Calculated properties

We ran HSE06 on the (100) surface of LaSb2 [P4/nmm] (4.5 Å film) (remark: doubtful: it includes the strain energy of another functional's geometry) and found that its surface energy is 0.67 J/m2.

When the (110) surface of Hf2NiC [Cmcm] (6.5 Å film) is calculated with MACE-MPA-0 (machine-learned potential), the surface energy is 2.26 J/m2.

When the (110) surface of CoPtNi2 [P4mm, No. 99] (5.5 Å film) is calculated with r2SCAN (remark: doubtful: it includes the strain energy of another functional's geometry), the surface energy is 2.21 J/m2.

When the (010) surface of HfTi3Si4 [Pmc2_1, No. 26] (10.1 Å film) is calculated with r2SCAN, the surface energy is 2.54 J/m2.

We ran WC on the (100) surface of HfTa4Si3 [I4/mcm, No. 140] (10.0 Å film) (remark: doubtful: it includes the strain energy of another functional's geometry) and found that its surface energy is 2.79 J/m2.

We ran SevenNet-l3i5 (machine-learned potential) on the (110) surface of MnIr2Al3 [P4/mmm, No. 123] (8.3 Å film) and found that its surface energy is 1.43 J/m2.

We ran PBEsol+D3(BJ) on the (010) surface of SrSnS2 [P2_1/m, No. 11] (6.2 Å film) (remark: doubtful: it includes the strain energy of another functional's geometry) and found that its surface energy is 1.08 J/m2.

When the (100) surface of YSc4N5 [C2/m, No. 12] (4.6 Å film) is calculated with r2SCAN, the surface energy is 3.42 J/m2.

When the (110) surface of BaAgInP2 [C2/m, No. 12] (8.1 Å film) is calculated with PET-OMat-S (machine-learned potential), the surface energy is 0.47 J/m2.

When the (110) surface of MoCo8 [I4/mmm, No. 139] (15.8 Å film) is calculated with EAM (force field), the surface energy is 1.91 J/m2.

We ran PET-OMat-S (machine-learned potential) on the (100) surface of ZrSi2-type hafnium digermanide (3.8 Å film) and found that its surface energy is 1.44 J/m2.

When the (11-20) surface of Hg2ZnTe3 [P3m1, No. 156] (6.7 Å film) is calculated with PET-OMAD-S (machine-learned potential), the surface energy is 0.20 J/m2.

We ran r2SCAN on the (110) surface of Ti4MoCo3 [P4/mmm, No. 123] (4.3 Å film) and found that its surface energy is 2.15 J/m2.

We ran PBEsol on the (001) surface of TaNb2Mo3 [Pmma, No. 51] (9.6 Å film) and found that its surface energy is 3.58 J/m2.

When the (001) surface of Na2Cu2ZrS4 [C2/m, No. 12] (19.5 Å film) is calculated with r2SCAN, the surface energy is 0.34 J/m2.

When the (110) surface of VMoFe2 [P4/mmm, No. 123] (5.8 Å film) is calculated with r2SCAN (remark: doubtful), the surface energy is 2.26 J/m2.

When the (11-20) surface of LuPtP [P-6m2, No. 187] (4.1 Å film) is calculated with PBEsol, the surface energy is 1.66 J/m2.

When the (110) surface of CoNi4 [I4/m, No. 87] (11.6 Å film) is calculated with HSE06 (remark: doubtful: it includes the strain energy of another functional's geometry), the surface energy is 1.97 J/m2.

When the (110) surface of TiAgAl2 [P4mm] (10.5 Å film) is calculated with PET-OMat-S (machine-learned potential), the surface energy is 1.14 J/m2.

We ran BLYP on the (110) surface of Ti2V2Ir [I4/mmm, No. 139] (8.6 Å film) (remark: doubtful: it includes the strain energy of another functional's geometry) and found that its surface energy is 1.87 J/m2.

When the (111) surface of Rb2WBr6 [Fm-3m, No. 225] (11.9 Å film) is calculated with r2SCAN+SOC (remark: doubtful: it includes the strain energy of another functional's geometry), the surface energy is 0.09 J/m2.

When the (100) surface of In8Al [I4/mmm, No. 139] (15.2 Å film) is calculated with PBEsol, the surface energy is 0.51 J/m2.

When the (001) surface of CrAl2 [I4_1/amd, No. 141] (5.8 Å film) is calculated with MACE-MPA-0 (machine-learned potential), the surface energy is 1.47 J/m2.

When the (100) surface of Hg2SnSiAs4 [I-4, No. 82] (6.0 Å film) is calculated with MACE-MPA-0+D3(BJ) (machine-learned potential), the surface energy is 0.54 J/m2.